Computed values

Calculations on ZnGeN2(010) with a ZnGa2Se4(100) overlayer with r²SCAN+rVV10 yield a work of separation of 0.45 J/m², a shortest distance across of 2.52 Å and an interface dipole of -0.76 eV.
Calculations on Ca2ZnN2(110) with a Sm(0001) overlayer with r²SCAN+rVV10 (remark: this method failed a lab check: work of separation) yield a work of separation of 1.85 J/m².
Calculations on R-3m Ti5Al2C3(0001) on Fm-3m La(100) with r²SCAN+rVV10 yield a work of separation of 2.32 J/m², a shortest distance across of 2.66 Å and a contact potential of 1.95 eV.
With r²SCAN+rVV10, we obtain for Fe(110) in contact with Mo-terminated Mo3Si(001) a work of separation of 3.82 J/m², a work of adhesion (at most twice the metal's surface energy) of 3.82 J/m², a contact angle of 70 degrees and a spacing of -0.11 Å.